We ran hybrid DFT (HSE06) on Ca4FeNi2C5 [C2/m] and found that its theoretical band gap is 0.00 eV.

We ran r²SCAN+U on KTlNpCl₆ [P-31c] and found that its volume is 35.0 Å³ per atom.

When Tl3LaNp2Te6 [C2/m] is calculated with r²SCAN+rVV10, the mean Bader basin volume (Tl) is 32.6 Å³, the mean Bader basin volume (La) is 23.7 Å³, the mean Bader basin volume (Np) is 24.2 Å³ and the mean Bader basin volume (Te) is 44.2 Å³.

We ran DFT (r2SCAN) on Pt₂NbGa [P6₃/mmc] and found that its mean interband ε2 from 800 to 2500 nm is 16.